Calculated properties

Compound  Space group  Functional  Remark  Result
orthorhombic Al₂BiSbO₈  Immm  r²SCAN+D4  -  hole mass (harmonic mean over directions) 1.307 m_e
monoclinic K₂HSeI  P2₁/m  TM  -  hole mass (harmonic mean over directions) 1.420 m_e
CuBTeSe  Cc  PBEsol+U  -  hole mass (harmonic mean over directions) 0.224 m_e; shear modulus (Hill average) 45.32 GPa; Young's modulus (Hill average) 115.3 GPa; Poisson's ratio (Hill average) 0.272; longitudinal speed of sound in a polycrystal 4.854 km/s
cubic MgLu₂O₄  Fd3̄m  r2SCAN  -  hole mass (harmonic mean over directions) 1.214 m_e
Ga3BP4  R3m  r2SCAN  -  hole mass (harmonic mean over directions) 0.237 m_e
Ga3Al2P3Sb2  Imm2  r²SCAN+D3(BJ)  -  hole mass (harmonic mean over directions) 0.262 m_e
rhombohedral CaLu₂SnO₆  R3  PBEsol  doubtful  hole mass (harmonic mean over directions) 4.001 m_e
rhombohedral KBiSeTe  R3m  r2SCAN  doubtful  hole mass (harmonic mean over directions) 1.704 m_e
tetragonal K₂ZnO₂  I4/mmm  LDA  -  hole mass (harmonic mean over directions) 2.013 m_e; shear modulus (Hill average) 16.71 GPa; Young's modulus (Hill average) 45.09 GPa; elastic constant C11 61.03 GPa; elastic constant C12 36.19 GPa
triclinic Mg₂BeHgZn₂TeS₅  P1  PBEsol  doubtful  hole mass (harmonic mean over directions) 0.836 m_e
tetragonal Ba₃CdN₂O  P4/mmm  r2SCAN  doubtful  hole mass (harmonic mean over directions) 0.702 m_e
orthorhombic K₄SiGeP₄  I222  LDA  -  hole mass (harmonic mean over directions) 0.820 m_e